First-principles data

thermal ALD of NiSi2 on Si-terminated NiSi2(111) from Ni(acac)2, then SiH3N(CH3)2, doses: 10 Pa for 2 s then 100 Pa for 10 s, with 5 s purges, acac: acetylacetonate by a mean-field microkinetic model on rev-vdW-DF2 (worse than guessing on published processes) (remark: this model missed its lab check; the model has no sink for the precursor's carbon, so any that stays limits growth; saturation is unsure, as dense layers rebuild the surface; no growth of NiSi2, with solid SiO2 favoured; that may be false, as this functional puts deposition too far uphill) -> net Ni growth per cycle (200 °C) 0.00 atoms/nm², net Si growth per cycle (200 °C) 0.00 atoms/nm², net Ni growth per cycle (300 °C) 0.00 atoms/nm², net Si growth per cycle (300 °C) 0.00 atoms/nm², net Ni growth per cycle (400 °C) 0.00 atoms/nm², net Si growth per cycle (400 °C) 0.00 atoms/nm²
thermal ALD of Ni2Si on Ni-terminated δ-Ni2Si(100) (b < a < c setting) using a Ni(PF3)4/SiH4/H2 pulse sequence, doses: 10 Pa for 2 s then 100 Pa for 10 s then 100 Pa for 10 s, with 5 s purges by a mean-field microkinetic model on r2SCAN+rVV10//rev-vdW-DF2 (worse than guessing on published processes) (remark: this model missed its lab check; growth from the precursor alone may be false; saturation is unsure, as dense layers rebuild the surface; unlimited, CVD-like growth from an endless supply of gas, off the film's composition) -> net Ni growth per cycle (400 °C) 0.93 atoms/nm², net Si growth per cycle (400 °C) 1.9 atoms/nm²
thermal ALD, film: NiSi, starting surface: NiSi(111), mixed Ni/Si termination, pulse sequence: Ni(CH2CHCH2)2, SiH3CH3, doses: 10 Pa for 2 s then 100 Pa for 10 s, with 5 s purges by a mean-field microkinetic model on rev-vdW-DF2 (worse than guessing on published processes) (remark: this model missed its lab check; growth from the precursor alone may be false; the model has no sink for the precursor's carbon, so any that stays limits growth; no growth of NiSi, with solid C favoured; that may be false, as this functional puts deposition too far uphill; not yet steady) -> net Ni growth per cycle (200 °C) 0.037 atoms/nm², net Si growth per cycle (200 °C) 0.00 atoms/nm²